First-principles data

Within RPBE//r2SCAN+rVV10, the etch step (*Ge)(*Si)(*SiH)SiF + HF(g) + H2O(g) → (*Si)(*SiH)SiF2 + *GeH + H2O(g) (HF breaking the Si-Ge back bond, with H2O as the proton's relay; Ge in place of one of the site's Si neighbours) on (2×1)-reconstructed Si(100) carrying one H on every dimer atom (surface unit cell of 1.18 nm²) (remark: r2SCAN+rVV10 missed its lab check on barriers; a higher saddle may lie on the way; the saddle covers only a later part of the step) is found to have a reaction barrier with respect to the adsorbed reactant of 1.20 eV and an energy of the transition state relative to the isolated reactants of 1.15 eV.
Within rev-vdW-DF2, Al(CH3)I2(ads) → AlI2(ads) + CH3(ads) on mixed-terminated (Al/Sc) Al3Sc(111) (remark: this method puts whole depositions too far uphill) is found to have a surface reaction energy ΔE, each adsorbate in its own cell of 0.43 eV.
Within r2SCAN+rVV10, a free-standing (001) film of 6 cation layers cut from tetragonal (P42/nmc) Hf0.5Zr0.5O2 (indexed on a 3.6 × 3.6 × 5.2 Å cell, Hf and Zr in alternate planes, with 2 HCl taken up on each face per 26 Å² cell) (remark: not checked against measurements; sensitive to the arrangement of H; the k-mesh can miss a band edge) is found to have an electron affinity from the bulk CBM, averaged over both surfaces of 4.41 eV.
Within ωB97M-V//ωB97X-D3(BJ), gaseous Hf(NMe2)3(OMe) (name: tris(dimethylamido)(methoxo)hafnium) is found to have an E(cation//cation) − E(cation//neutral) of -0.77 eV.
P63mc 4H-SiC with 1.56% substitution of Si by P (7.6×10²⁰ cm⁻³) (neutral dopants periodically arranged on quasi-cubic sites (4 C neighbors, symmetry 3m), undoped lattice constants from r2SCAN, SOC omitted) was studied in DFT-r2SCAN (remark: not checked against measurements; another form is close in energy, and other methods may prefer it), where its penetration of the Fermi level into the conduction band equals 0.270 eV.
MgRh6As4 in P-6m2, No. 187 (relaxed using the r2SCAN functional) was studied in LAK, where its ⟨v_F⟩ equals 3.51 ×10⁵ m/s.
Within DFT-PBEsol, Si-substituted Pca2₁ HfO2, 6.25% of cation sites (film orientation (111), biaxial strain +1%, alloy model: one Hf30Si2O64 SQS, domain state: single, tensor axes: 1 = long axis, 3 = P direction from the fluorite reference) (remark: not checked against measurements) is found to have a C44 of 79 GPa, a C55 of 31 GPa and a C66 of 86 GPa.
Within dielectric-dependent r2SCAN hybrid on r2SCAN geometries, Zn_Ge at the 30° Shockley partial in Ge in Fd-3m, No. 227 (Burgers vector 1/6⟨112⟩, line along ⟨110⟩, glide plane (111), core structure: glide set, with its core atoms paired along the line, one defect per 16.1 Å of line) (remark: the same calculation in r2SCAN missed its lab check in Si; an electronic state is unsure) is found to have a defect–dislocation binding energy for q = -2, positive for attraction of 0.37 eV.